formula	case	method	remark	result
the reaction Ru(acac)3* → Ru(CH3C(O)CHC(CH2)O)(acac)2* + H* on Ru(10-15) precovered with 5.9 O per nm²	1.69 nm² cell, acac: acetylacetonate	harmonic transition-state theory on optB88-vdW//rev-vdW-DF2	the same calculation in rev-vdW-DF2 missed its lab check on clean surfaces' barriers; the layer rearranges into a higher form than its reference, and a lower one may exist; the search may have missed a lower arrangement of the layer; may be too fast, as any rise to the separated fragments isn't counted	base-10 logarithm of the forward reaction rate constant in s⁻¹ at 200 °C 6.6; base-10 logarithm of the forward reaction rate constant in s⁻¹ at 300 °C 7.5; base-10 logarithm of the forward reaction rate constant in s⁻¹ at 400 °C 8.2; log10 of the unblocked reaction probability per gas-surface encounter at 300 °C (no blocking by the layer) 0.0
elementary step BH3(ad) → BH2(ad) + H(ad) on acac-modified Ir(111) (ligand density 3.1 nm⁻²)	1.61 nm² cell, acac: acetylacetonate	harmonic transition-state theory on rev-vdW-DF2	this method missed its lab check on clean surfaces' barriers; an adsorbed state may be short-lived; the layer has a lower arrangement that the search missed; the search may have missed a lower arrangement of the layer; no saddle was found on the path; further bonds break past the saddle	base-10 logarithm of the forward reaction rate constant in s⁻¹ at 200 °C 10.1; base-10 logarithm of the forward reaction rate constant in s⁻¹ at 300 °C 10.8; base-10 logarithm of the forward reaction rate constant in s⁻¹ at 400 °C 11.2
SiH2OC(CF3)(CHC(CF3)(O))_ad → hfac_ad + SiH2_ad at the rhodium (100) surface	hfac: hexafluoroacetylacetonate	harmonic transition-state theory on rev-vdW-DF2	this method missed its lab check on barriers; the saddle is mainly another motion than the bond's breaking; a reactant or product has no intact minimum; further bonds break past the saddle	base-10 logarithm of the forward reaction rate constant in s⁻¹ at 200 °C 12.5; base-10 logarithm of the forward reaction rate constant in s⁻¹ at 300 °C 12.5; base-10 logarithm of the forward reaction rate constant in s⁻¹ at 400 °C 12.5
ALD surface step H2* + Cl* → HCl* + H* on Mo(321) with 7.2 nm⁻² of preadsorbed Cl	supercell area of 1.11 nm²	harmonic transition-state theory on r2SCAN+rVV10//rev-vdW-DF2	the same calculation in rev-vdW-DF2 missed its lab check on clean surfaces' barriers; the barrier may be too high, as the path starts above the reactants' lowest state	base-10 logarithm of the per-site forward rate constant in s⁻¹ at 200 °C and unit coverages -4.9; base-10 logarithm of the per-site forward rate constant in s⁻¹ at 300 °C and unit coverages -1.8; base-10 logarithm of the per-site forward rate constant in s⁻¹ at 400 °C and unit coverages 0.3; log10 of the backward rate constant in site⁻¹ s⁻¹ at 300 °C and unit coverages 7.2